Compound, Symmetry, Case, Method, Remark, Surface energy [J/m²], lab value
CsCaSbBr6 (11-20), P312, 3.7 Å slab, DFT (r2SCAN), -, 0.18, -
NbV4Mn5, P4/mmm, "(101) surface, 5.6 Å film", DFT-PBEsol, -, 3.59, -
Hf4AuS8 (001), F-43m, 10.4 Å slab, WC, doubtful: it includes the strain energy of another functional's geometry, 0.49, -
MgBeZn2Te4 (11-20), P3m1, 4.2 Å slab, HISS, doubtful: it includes the strain energy of another functional's geometry, 0.22, -
ThCrS3 (100), Pnma, 7.1 Å slab, hybrid DFT (HSE06), not the ground state; doubtful: it includes the strain energy of another functional's geometry, 0.45, -
AgInSn3 (001), C2/m, 11.6 Å slab, r²SCAN+SOC, doubtful: it includes the strain energy of another functional's geometry, 0.40, -
BeZnGe2As4 (100), I-4, 8.3 Å slab, r²SCAN+D3(BJ)-ATM, -, 1.21, -
Mg3La3PdAu2 (10-10), P-62m, 6.7 Å slab, DFT-PBEsol, -, 1.09, -
K2PdNiH6, P-3m1, "(11-20) surface, 11.2 Å film", hybrid DFT (HSE06), doubtful: it includes the strain energy of another functional's geometry, 0.33, -
Cu2SnP2 (10-11), P-3m1, 5.9 Å slab, DFT (LDA), doubtful: it includes the strain energy of another functional's geometry, 0.66, -
antifluorite dimagnesium carbide (111), -, 15.7 Å slab, LDA (VWN), doubtful: it includes the strain energy of another functional's geometry, 1.06, -
LaFeCN, P4/nmm, "(100) surface, 9.0 Å film", MS1, doubtful: it includes the strain energy of another functional's geometry, 1.72, -
Sc3Pd2 (100), P4/mbm, 3.6 Å slab, hybrid DFT (HSE06), doubtful: it includes the strain energy of another functional's geometry, 1.48, -
CaTiIr2Ge, I-4m2, "(100) surface, 8.1 Å film", mBEEF, doubtful: it includes the strain energy of another functional's geometry, 1.48, -
La3Ag3In (010), P-1, 11.2 Å slab, r²SCAN+SOC, doubtful: it includes the strain energy of another functional's geometry, 0.73, -
SrCa3Ge2, Pmc21, "(110) surface, 4.3 Å film", WC, doubtful: it includes the strain energy of another functional's geometry, 0.88, -
hcp aluminum (10-11), -, 15.3 Å slab, HSEsol, doubtful: it includes the strain energy of another functional's geometry, 0.98, Al (Fm-3m): mean surface energy 1.08 J/m² (polycrystal)
CaRhSb2 (100), P4/nmm, 10.8 Å slab, BLYP, -, 0.47, -
NiSi2P3 (100), Imm2, 7.0 Å slab, DFT (r2SCAN), -, 1.01, -
wolframite-type magnesium molybdate (001), -, 9.8 Å slab, PET-MAD-S 1.6 (machine-learned potential), -, 0.90, -
LaYS2 (11-20), R-3m, 5.9 Å slab, DFT-PBEsol, -, 1.14, -
Ba4Sr2Ca3 (100), C2/m, 9.4 Å slab, DFT (LDA), doubtful: it includes the strain energy of another functional's geometry, 0.45, -
CoPdNi3 (010), Cm, 3.8 Å slab, PET-OMat-S (machine-learned potential), -, 2.10, -
Ta3Al2, P4/mbm, "(100) surface, 17.3 Å film", MACE-MPA-0 (machine-learned potential), -, 2.33, -
hcp silver (10-11), P6_3/mmc, 8.8 Å slab, BEEF-vdW, doubtful: it includes the strain energy of another functional's geometry, 0.77, Ag (Fm-3m): mean surface energy 1.14 J/m² (crystal-vapour)
CaMnOS, Cmc21, "(100) surface, 5.6 Å film", PET-OMat-S (machine-learned potential), not the ground state, 0.79, -
PtO2, Pa-3, "(001) surface, 7.4 Å film", DFT (r2SCAN), -, 1.81, -
NbWMo (100), I4mm, 11.1 Å slab, PET-MAD-S 1.6 (machine-learned potential), -, 3.37, -
cesium bromodiiodide (CsI2Br), Pnma, "(001)-oriented surface, 14.5 Å slab", PET-MAD-S 1.6 (machine-learned potential), -, 0.11, -
Sr5Mg (10-10), P-62m, 18.2 Å slab, DFT (r2SCAN), -, 0.41, -
InSn2Se4 (110), I-42d, 10.4 Å slab, DFT-PBEsol, -, 0.41, -
Mn5Si, P-62m, "(10-10) surface, 7.3 Å film", PET-OMat-S (machine-learned potential), -, 2.66, -